First-principles data

formula, system, functional, remark, biaxial strain of the α-In2Se3-type Ga2Te3 layer [%], magnitude of the electrostatic potential step across a lone α-In2Se3-type Ga2Te3 layer on this lattice [V], biaxial strain of the InSe layer [%]
1L-InSe on polar 1L-Ga₂Te₃ (α-In₂Se₃ type), "1×1 on 1×1 cells, the polar layer strained to fit", r²SCAN+rVV10, not checked against measurements, -2.15, 0.921, 0.00